Computed values

compound  method  remark  result
Pnma SrCaSn(100) grown on P6₃/mmc GaS(0001)  r²SCAN+rVV10  -  work of separation 0.41 J/m²; shortest distance across 3.03 Å; interface dipole -1.62 eV
P-3m1 SnS2(0001) on P-6m2 GaSe(0001)  r²SCAN+rVV10  -  work of separation 0.27 J/m²; shortest distance across 3.70 Å; interface dipole 0.21 eV
Ag(001) on HfO2(−111) (baddeleyite structure)  r²SCAN+rVV10  this method failed a lab check: a work of adhesion's change between two substrates  work of separation 0.79 J/m²; work of adhesion (at most twice the metal's surface energy) 0.79 J/m²; contact angle 113 degrees
Cmc2₁ Si₂N₂O(110) grown on P3̄m1 SrMg₂N₂(101̄1)  r²SCAN+rVV10  -  work of separation 2.09 J/m²; shortest distance across 1.75 Å; interface dipole 3.43 eV